Simulation summary

| Compound | Space group | System | Method | Remark | Result |
|---|---|---|---|---|---|
| polar Pca2₁ phase of HfO$_2$ with 9.38 cat.% Sc and 9.38 cat.% V | - | stress-free, one quasi-random Hf26Sc3V3O64 cell, single domain, axis 1 the long one and 3 along the polarization as counted from fluorite | HSE06 | not checked against measurements; functionals disagree widely | effective piezoelectric coefficient d33,f of a clamped film along c -1.93 pm/V |
| bare (001) facet of the β polymorph of Mo$_2$N | - | ordered monolayer of the phosphonic acid C12H27O3P (R-PO(OH)2 → RPO3H* + ½ H2, R = dodecyl), 3.69 molecules per nm², 2 per cell | rev-vdW-DF2 | this kind of calculation missed its lab check; r2SCAN+rVV10's magnetism here may be an artefact; such changes were mostly too negative; protons moved, so the layer isn't quite the equation's product | work function shift ΔΦ on coating -1.18 eV |
| Co | Fm$\bar{3}$m, No. 225 | C_i-O_i defect pair, 108-site supercell, 2.58 Å apart, sharing 2 host neighbours, C beside 6 Co, O beside 6 Co, antiparallel moments | r2SCAN | not checked against measurements; r2SCAN overstates cobalt's moment | binding energy (positive for attraction) 0.034 eV |
| Si–Si bond scission by NH$_2$O⁻ in water for the silicon model cluster SiH(OH)$_2$–SiH$_3$ | - | 3 further explicit waters, etchant at 1 mol/L, associative path | DLPNO-CCSD(T)/CBS//B3LYP-D4 plus ωB97M-V/SMD solvation | this method missed its lab check | G$_{rel}$ of the product complex (25 °C, reference: infinitely separated reactants) -123.3 kJ/mol |
| β-Si3N4(0001) with 6.0 NH2 and 6.0 NH per nm² | - | band of the Si-N stretch of NH2 bonded to Hf and Si (mixed with the motion of the slab's own bonds; 5 modes per cell) at the reacting site before the step N-HfCl3* + NH3 → N-HfCl2(NH2)* + HCl (earlier: HfCl4 binds at N-H and loses Cl as HCl), 1.5 nm² cell | rev-vdW-DF2 | such values missed their lab check in r2SCAN+rVV10 | intensity-weighted band center in the harmonic approximation 771 1/cm |
| (101) face of α-cristobalite (SiO$_2$) bearing 4.9 single silanols (≡Si–OH) per square nanometre | - | reaction O-SiI3* + H2O → O-SiI2(OH)* + HI (co-reactant's ligand exchange; following O-H* + SiI4 → O-SiI3* + HI; the grafted Si is bonded to one O of the surface), 1.63 nm² cell | RPBE//r2SCAN+rVV10 | r2SCAN+rVV10 missed its lab check on barriers | energy barrier relative to the adsorbed reactants 1.09 eV; TS energy relative to isolated reactants 0.69 eV; transition-state energy relative to the adsorbed products 1.07 eV |
| oxygen interstitial close to the amorphous HfO$_2$/amorphous InGaZnO$_4$ interface | - | 5.5 Å into the amorphous HfO2 from interface 2, bonded to 2 Hf + 1 O at charge +2, bonded to 3 Hf at charge -2 | HISS | one site in one model; shallow levels aren't counted; the defect moves or rebonds away from this site | q(E$_F$ = E$_{VBM}$), a-InGaZnO$_4$ 2 e; q at E$_F$ = E$_{CBM}$ of amorphous InGaZnO$_4$ -2 e |
| reaction Ru(dmpd)* → Ru* + dmpd* on Ru(10-15) precovered with 13.3 O per nm² | - | 1.35 nm² cell, dmpd: 2,4-dimethylpentadienyl | RPBE//rev-vdW-DF2 | the surface itself rearranges; the layer rearranges into a higher form than its reference, and a lower one may exist; the search may have missed a lower arrangement of the layer; the clean surface was searched harder than the layer; only an estimate, as no saddle converged; it binds differently on the clean surface; the clean surface's value is doubtful | transition-state energy relative to that on the clean surface, both referenced to the gas phase 4.02 eV |
| wurtzite GaN | - | vacancy-sulfur pair (v$_{\mathrm{N}}$–S$_{\mathrm{N}}$), charge +1, spin 1/2, about C1 symmetry, nucleus: Ga with 2 N at 1.95 Å, 1 S at 2.34 Å and 1 Ga at 2.62 Å, 3.16 Å from the atom with the most spin | HSE06 | - | ⁶⁹Ga quadrupole coupling constant 38.0 MHz; EFG asymmetry parameter η 0.18; spin-up minus spin-down electron count in the atom's Voronoi cell 0.149 electrons; integrated s spin density inside the atomic PAW sphere 0.047 electrons; N$_p$↑ − N$_p$↓ in the atom's PAW sphere 0.049 electrons; d-projected spin magnetization within the atom's PAW sphere 0.012 electrons |
| rutile GeO$_2$ | P4$_2$/mnm, No. 136 | scandium substitutional on germanium, net spin 1 μB at charge 0 and 0 μB at charge -1 | DD-r2SCAN | such values missed their lab check | effective vibrational energy ħΩ of the charge 0 state along the 0/-1 configuration coordinate 40 meV; energy released on relaxing charge state -1 from the equilibrium geometry of charge state 0 to its own 1.47 eV; Huang-Rhys parameter for charge state -1, from the relaxed geometry of charge state 0 29; effective vibrational energy ħΩ of the charge -1 state along the 0/-1 configuration coordinate 45 meV; FWHM at 0 K of the luminescence from electron capture by a centre of charge 0 0.66 eV |
| a-InGaZnO (In:Ga:Zn = 3:2:1) | - | O atom (bonded to 2 In and 1 Ga at 1.83 to 2.20 Å), defect-free, quenched sample 3 | LAK on r2SCAN geometries | such values missed their lab check; a learned potential made the glass | ¹⁷O QCC (C_Q) 3.50 MHz |
| alpha-Al$_2$O$_3$ | - | calcium-carbon pair (Ca$_{\mathrm{Al}}$–C$_{\mathrm{O}}$), charge -1, spin 1, about C1 symmetry, nucleus: Al with 5 O at 1.86 to 2.01 Å and 1 C at 1.94 Å, 1.94 Å from the atom with the most spin | HSE06 | - | ²⁷Al nuclear quadrupole coupling constant (NQCC) -9.69 MHz; EFG asymmetry parameter η 0.16; spin-up minus spin-down electron count in the atom's Voronoi cell 0.053 electrons; integrated s spin density inside the atomic PAW sphere 0.007 electrons; N$_p$↑ − N$_p$↓ in the atom's PAW sphere 0.016 electrons; d-projected spin magnetization within the atom's PAW sphere 0.014 electrons |
| Mo_Al defect near the amorphous Al$_2$O$_3$/1L MoS$_2$ interface | - | 2.0 Å into the amorphous Al2O3 from interface 1, at a site bonded to 4 O | HSE06+D3(BJ) | one site in one model; the defect moves or rebonds away from this site | M$_{tot}$ (spin) for charge state +2 1 Bohr magnetons; d$_{min}$ of the Mo atom (bond to O, q = +2) 1.781 Å; intrinsic atomic orbital (IAO) partial charge of Mo in charge state +2 1.83 e; largest atomic Hirshfeld spin population, on Mo, charge state +2 0.81 Bohr magnetons |
| Si(100)-(2×1) fully covered by NH$_2$–Si–Si–H dimers, all oriented the same way within the row | - | etch step (*Si)2(*SiH)Si(NH2) + H2O(g) + H2O(g) → (*Si)2Si(NH2)(OH) + *SiH2 + H2O(g) (H2O breaking the Si-Si dimer bond, with a second H2O as the proton's relay), 1.18 nm² cell | transition-state theory on HSE06-D3(BJ)//r2SCAN+rVV10 with a ωB97M-V cluster correction | r2SCAN+rVV10 missed its lab check on barriers; the saddle may be that of another motion | log10 of the rate constant in s⁻¹ for reaction from the adsorbed state at 25 °C -15.7; log10 of the rate constant in s⁻¹ for reaction from the adsorbed state at 250 °C -4.1; log10 of the rate constant in s⁻¹ for reaction from the adsorbed state at 600 °C 2.1 |
| originally bare monoclinic HfO$_2$($\bar{1}$11) on which O has been replaced by 2 Cl at 3.1 per nm² | - | recoil ejection of HfCl from the surface, kick along the outward normal to the group HfCl as a whole with ligands that it shared with its neighbours, which has 4 Hf-O, 1 Hf-Cl and 1 Cl-Hf bonds to the surface and whose Hf lies 2.33 Å below the highest atom, 1.31 nm² cell at 0 K | r2SCAN | - | mean Hf-O bond length between it and the substrate before the kick 2.03 Å; Hf–Cl bond length to the surface before the recoil 2.75 Å; Cl–Hf bond length to the surface before the recoil 2.62 Å; Hf-Cl bond distance internal to the group, pre-kick 2.52 Å; Q$_{Bader}$(group) before recoil 1.89 e; Bader effective charge of the struck hafnium atom before momentum transfer 2.54 e |
| Mo | Im-3m | free-standing 4.91 nm thick (110) film, 22 atomic layers, 300 K, current along [001] | r2SCAN | not checked against measurements | ballistic-limit G/W (chemical potential shift Δμ = -0.2 eV) 73.8 G₀/nm; ballistic-limit G/W (chemical potential shift Δμ = -0.1 eV) 75.6 G₀/nm; ballistic-limit G/W (chemical potential shift Δμ = +0.1 eV) 79.8 G₀/nm; ballistic-limit G/W (chemical potential shift Δμ = +0.2 eV) 85.2 G₀/nm |
| A-type La$_2$O$_3$ | - | vacancy-silicon pair (v$_{\mathrm{La}}$–Si$_{\mathrm{La}}$), charge -1, spin 1/2, about C1 symmetry, nucleus: La with 7 O at 2.35 to 2.67 Å, 2.49 Å from the atom with the most spin, mean of 2 alike | r2SCAN on HSE06 geometries | this charge is never the stable one | spin-up minus spin-down electron count in the atom's Voronoi cell -0.008 electrons |
| a-InGaZnO (In:Ga:Zn = 4:1:1) | - | In atom (bonded to 6 O at 2.11 to 2.33 Å), defect-free, quenched sample 5 | LAK on r2SCAN geometries | such values missed their lab check, which had only other elements; a learned potential made the glass; the sign means little, as η is near 1 | QCC C_Q for In-115 -90 MHz |
| Ge dangling bond backed by two Si and one Ge near the interface of SiO$_2$ on relaxed Si$_{0.5}$Ge$_{0.5}$(001) | - | 0.5 Å into the Si0.5Ge0.5 from interface 2, total charge 0, reaction: Ge-H + HF → Ge-F + H2 | HISS | one path at one site in one model; not checked against measurements | activation barrier in the forward direction 1.70 eV |
| reaction Co(iPr-amd)2(g) + Si2H6(g) → CoSi2(s) + 2 HiPr-amd(g) + 2 H2(g) | - | HiPr-amd: N,N'-diisopropylacetamidine, iPr-amd: N,N'-diisopropylacetamidinate | RPBE//rev-vdW-DF2 | this method missed its lab check, putting depositions too far uphill | ΔE$_{el}$ for the reaction -3.31 eV; ΔG$_{rxn}$ (200 °C, each gas at 1 bar) -4.42 eV; ΔG$_{rxn}$ (300 °C, each gas at 1 bar) -4.67 eV; ΔG$_{rxn}$ (400 °C, each gas at 1 bar) -4.92 eV |
| w-AlN | - | sulfur-germanium pair (S$_{\mathrm{N}}$–Ge$_{\mathrm{Al}}$), charge +1, spin 1/2, about Cs symmetry, nucleus: Al with 4 N at 1.88 to 1.90 Å, 4.92 Å from the atom with the most spin, mean of 2 alike | DD-PBE0 on HSE06 geometries | this charge is never the stable one; the isotropic part lacks core polarization | isotropic ²⁷Al HFCC 16.5 MHz; axial part b of the aluminum-27 hyperfine interaction (A∥ = A$_{iso}$ + 2b) 1.01 MHz |
| V_N–F pair near the Si$_3$N$_4$/GaN heterointerface on the polar faces | - | 1.5 Å into the amorphous Si3N4 from interface 1, the Ga face, (0001), of GaN against Si3N4 | HISS | one site in one model; a metastable level in HSE06; the defect moves or rebonds away from this site; the same calculation in HSE06 missed its lab check | +2/+1 trap level above the GaN valence band edge 2.57 eV; +1/0 trap level above the GaN valence band edge 1.37 eV |
| Bi-substituted Si$_3$Ge (P-4m2, 1.56% of Ge atoms replaced, dopant density 1.9×10²⁰ cm⁻³) | - | ordered alloy, periodic array of neutral dopants, at the undoped r2SCAN lattice, no spin-orbit coupling | TASK on r2SCAN geometries | not checked against measurements | M$_{rms}$·V$_{cell}$ for dopant scattering of electrons (q = 0.40 Å⁻¹, states 0.20 eV from E$_c$) 120 eV Å³ |
| clean Ni(111) | - | ordered monolayer of the phosphonic acid C18H39O3P (R-PO(OH)2 → RPO3H* + ½ H2, R = octadecyl) | r2SCAN+rVV10 on rev-vdW-DF2 geometries | not checked against measurements; a small difference, which magnifies errors | differential reaction energy per molecule from 3.21 to 3.85 molecules/nm² (negative = favorable) -2.8 eV; differential reaction energy per molecule from 3.85 to 4.81 molecules/nm² (negative = favorable) -3.3 eV |